Simulation summary

According to r²SCAN+rVV10, rock salt AlN with C on 4.17% of the anion sites and O on 4.17% of the anion sites (no applied stress or strain, modeled with an Al48C2N44O2 cell) has an average effective coordination number of C of 6.0 and a mean bond length at C sites of 1.997 Å.